DFT results

A neutral In vacancy (next to 1 As and 3 P) in CuPt-ordered InP0.5As0.5 (#160) (relative to the pure elements, supercell of 28 atoms) was studied in PET-OMat-S+D3(BJ) (machine-learned potential), where its defect formation energy equals 3.8 eV.
A neutral C vacancy in Hf2CSn MAX phase (relative to the pure elements, supercell of 32 atoms) was studied in DFT (r2SCAN), where its defect formation energy equals 3.7 eV.
Within PET-OMAD-S (machine-learned potential), a neutral S vacancy (site 3 of 3) in ordered Cd0.75Zn0.25S0.75Se0.25 (#156) (relative to the pure elements, supercell of 32 atoms) is found to have a defect formation energy of 2.9 eV.
Within DFT (PBEsol), a neutral O vacancy (site 7 of 8) in ZrTi3O8 (Pm) (24-atom cell, from the pure elements) is found to have a defect formation energy of 6.0 eV.
Within PET-OMat-S (machine-learned potential), a neutral N vacancy (next to 2 Ti and 4 Zr) in ordered Zr0.5Ti0.5N (#123) (relative to the pure elements, supercell of 32 atoms) is found to have a defect formation energy of 3.3 eV.
A neutral Se-on-Mg antisite in kieserite-type MgH2SeO5 (C2/c) (36-atom cell, from the pure elements) was studied in MACE-MPA-0 (machine-learned potential), where its defect formation energy equals 7.6 eV.
Within rev-vdW-DF2, a neutral Pt vacancy in Sn2PtS4Se2 (#164) (relative to the pure elements, supercell of 36 atoms) is found to have a defect formation energy of 3.7 eV.
Within LAK, a neutral Li interstitial in alpha-quartz SiO2 (P3121) (27-atom cell, O-rich) (remark: doubtful: it includes the strain energy of another functional's geometry) is found to have a defect formation energy of 1.7 eV.